DFT results

At the vdW-DF3-opt1 level, the (110) surface of NiBi2 in Pa-3 (6.9 Å film) (remark: doubtful: it includes the strain energy of another functional's geometry) shows a surface formation energy of 0.65 J/m^2.
At the hybrid DFT (HSE06) level, the (101) surface plane of AlAu4Y5 in P4/mmm, #123 (13.9 Å thick) (remark: doubtful: it includes the strain energy of another functional's geometry) shows a surface formation energy of 1.36 J/m^2.
At the DFT-PBEsol level, the (100) surface plane of VTaGe in P4/nmm, #129 (8.9 Å thick) shows a surface formation energy of 2.67 J/m^2.
According to DFT (LDA), the (10-10) surface plane of CdPb5S6 in P-3m1, #164 (7.1 Å thick) (remark: doubtful: it includes the strain energy of another functional's geometry) has a surface formation energy of 0.56 J/m^2.